First-principles data

Q: What does r2SCAN meta-GGA give for Ho2SiO4Se (Pbcm, #57)?
A: The Ho 5d electron count per atom (filled states) is 1.3, the occupied Ho 5d band centre relative to the VBM is -4.77 eV, the Si 3p electron count per atom (filled states) is 0.8, the occupied Si 3p band centre relative to the VBM is -7.02 eV, the O 2p electron count per atom (filled states) is 5.0 and the occupied O 2p band centre relative to the VBM is -5.43 eV.

Task: estimate the r2SCAN meta-GGA result for La6CuZn5 (Immm, #71).
Answer: La 5d electron count per atom (filled states) 2.6, La 5d-band center vs. EF (occupied states) -1.62 eV, La 4f electron count per atom (filled states) 0.2, La 4f-band center vs. EF (occupied states) -1.03 eV, Cu 3d electron count per atom (filled states) 9.7 and Cu 3d-band center vs. EF (occupied states) -2.94 eV

Task: estimate the r2SCAN meta-GGA result for Ru2Si3 (Pbcn, #60).
Answer: Ru 4d electron count per atom (filled states) 7.5, occupied Ru 4d band centre relative to the VBM -3.14 eV, Si 3p electron count per atom (filled states) 2.5 and occupied Si 3p band centre relative to the VBM -4.32 eV

Task: estimate the r2SCAN meta-GGA result for Rb3Mg2SnF9 (P-3m1).
Answer: F 2p electron count per atom (filled states) 5.8 and occupied F 2p band centre relative to the VBM -3.81 eV

Task: estimate the r²SCAN+U result for Ba3Cr2O8 (Cc).
Answer: Ba 5p electron count per atom (filled states) 5.9, occupied Ba 5p band centre relative to the VBM -12.44 eV, Cr 3d electron count per atom (filled states) 3.9, occupied Cr 3d band centre relative to the VBM -5.03 eV, O 2p electron count per atom (filled states) 4.9 and occupied O 2p band centre relative to the VBM -4.02 eV

Task: estimate the r2SCAN meta-GGA result for CaEuAl3O7 (P2_1, #4).
Answer: Eu 5d electron count per atom (filled states) 1.1, occupied Eu 5d band centre relative to the VBM -2.43 eV, Eu 4f electron count per atom (filled states) 6.2, occupied Eu 4f band centre relative to the VBM -0.79 eV, Al 3p electron count per atom (filled states) 0.7 and occupied Al 3p band centre relative to the VBM -3.10 eV

Task: estimate the r2SCAN meta-GGA result for La2PdPt3Ga4 (P-4m2, #115).
Answer: La 5d electron count per atom (filled states) 2.0, La 5d-band center vs. EF (occupied states) -2.72 eV, La 4f electron count per atom (filled states) 0.2, La 4f-band center vs. EF (occupied states) -1.99 eV, Pd 4d electron count per atom (filled states) 9.3 and Pd 4d-band center vs. EF (occupied states) -3.37 eV

Task: estimate the r²SCAN+U result for Tl2U3SbO12 (C2/m).
Answer: U 5f electron count per atom (filled states) 2.4, occupied U 5f band centre relative to the VBM -2.41 eV, Sb 5s electron count per atom (filled states) 0.7, occupied Sb 5s band centre relative to the VBM -8.83 eV, Sb 5p electron count per atom (filled states) 1.0 and occupied Sb 5p band centre relative to the VBM -5.29 eV